{"formula": "free-standing (011) slab of monoclinic (P21/c) ZrO2 with 12 cation layers", "case": "pristine surface", "xc": "r²SCAN+rVV10", "remark": "not checked against measurements", "spacing between cation layers 1 and 2 (counted from the surface, mean of both faces) [Å]": 1.287, "spacing between cation layers 2 and 3 (counted from the surface, mean of both faces) [Å]": 2.271, "spacing between cation layers 3 and 4 (counted from the surface, mean of both faces) [Å]": 1.508, "spacing between cation layers 4 and 5 (counted from the surface, mean of both faces) [Å]": 2.165, "spacing between cation layers 5 and 6 (counted from the surface, mean of both faces) [Å]": 1.541, "spacing between cation layers 6 and 7 (counted from the surface, mean of both faces) [Å]": 2.151}
{"formula": "CH3OH_ads on molybdenum (110)", "xc": "r²SCAN+rVV10//rev-vdW-DF2", "remark": "the same calculation in rev-vdW-DF2 missed its lab check on binding energies", "harmonic free energy of adsorption at 10 Pa (200 °C) [eV]": 0.21, "harmonic free energy of adsorption at 10 Pa (300 °C) [eV]": 0.44, "harmonic free energy of adsorption at 10 Pa (400 °C) [eV]": 0.67}